We ran r2SCAN+rVV10 on tetragonal Hf₅Si₃N in I4/mcm and found that its net spin moment is 0.0 μB/atom.